Computed values

r²SCAN+rVV10 run on Rb2MgNi2Se4 (Fmmm) finished: ρ = 4.42 g/cc, cohesive energy (E_coh) = 3.55 eV atom⁻¹
r²SCAN run on La2Fe2S5 (Cmc2_1) finished: ρ = 4.90 g/cc, E_hull (compound itself excluded from the hull) = 23 meV atom⁻¹, cohesive energy (E_coh) = 5.17 eV atom⁻¹ [lab value: density 4.84 g/cm³ (orthorhombic, X-ray density, X-ray diffraction)]
PBE+U run on gamma-LiFeO2 finished: ρ = 4.23 g/cc [lab value: LiFeO2 (cubic, Fm-3m): density 4.368 g/cm³ (single crystal)]
r²SCAN run on V2Mn2Fe5Al4 (Cmcm) finished: ρ = 6.36 g/cc, E_hull (compound itself excluded from the hull) = 60 meV atom⁻¹, cohesive energy (E_coh) = 4.34 eV atom⁻¹, Fermi-level density of states = 0.20 per eV per atom